DFT results

[r2SCAN meta-GGA] missing Si atom near the Al2O3/4H-SiC(0001) interface, Si face ((0001)) of 4H-SiC in contact with Al2O3, interface 1, 0.8 Å in on the 4H-SiC side, 3 C + 1 O neighbours bonded (remark: one site in one model; a metastable level in HSE06; the defect moves or rebonds away from this site; includes a wider rearrangement of the stack; a broken-symmetry spin state; the same calculation in HSE06 missed its lab check): transition level above valence band of 4H-SiC (0/-1) = 0.79 eV
[r2SCAN meta-GGA] interstitial O near the interface of SiO2 on 4H-SiC(11-20), 0.6 Å into the amorphous SiO2 from interface 1, bonded to 2 Si at charge +2, bonded to 2 Si at charge -2 (remark: one site in one model; a metastable level in HSE06; its rebonding leaves an atom further out short of a bond; not converged with the cell's size; its depth differs with its charge; the same calculation in HSE06 missed its lab check): transition level above valence band of 4H-SiC (-1/-2) = 1.67 eV